Calculated properties

Zr2TaC3 (C2/m) by isotropic Eliashberg theory in r2SCAN -> superconducting transition temperature from isotropic Eliashberg theory 1.9 K
La12Co5Ru (C2/m) by isotropic Eliashberg theory in r2SCAN -> superconducting transition temperature from isotropic Eliashberg theory 5.5 K
N4 Sc1 Zr5 (C2/m) by isotropic Eliashberg theory in r2SCAN -> superconducting transition temperature from isotropic Eliashberg theory 1.8 K
Nb4N5 (I4/m) by isotropic Eliashberg theory in r2SCAN -> superconducting transition temperature from isotropic Eliashberg theory 15.8 K
Cu3 Ga1 (I4/mmm) by isotropic Eliashberg theory in r2SCAN -> superconducting transition temperature from isotropic Eliashberg theory 0.0 K
Hf1 N5 Zr5 (C2/m) by isotropic Eliashberg theory in r2SCAN -> superconducting transition temperature from isotropic Eliashberg theory 4.6 K
Cu2TeBr (I-42d) by isotropic Eliashberg theory in r2SCAN -> superconducting transition temperature from isotropic Eliashberg theory 3.5 K
Ge3 Ti5 (P6_3/mcm) by isotropic Eliashberg theory in PBEsol -> superconducting transition temperature from isotropic Eliashberg theory 0.0 K
Cu1 Ni1 Sc1 (Pnma), spin-orbit: if heavy by isotropic Eliashberg theory in r2SCAN -> superconducting transition temperature from isotropic Eliashberg theory 0.0 K
AgAu7 (Fm-3m) by isotropic Eliashberg theory in r2SCAN -> superconducting transition temperature from isotropic Eliashberg theory 0.0 K
As4 S3 Y8 (C2/m) by isotropic Eliashberg theory in r2SCAN -> superconducting transition temperature from isotropic Eliashberg theory 0.1 K
Cu2 Ge2 Li1 Y1 (P-3m1) by isotropic Eliashberg theory in r2SCAN -> superconducting transition temperature from isotropic Eliashberg theory 0.2 K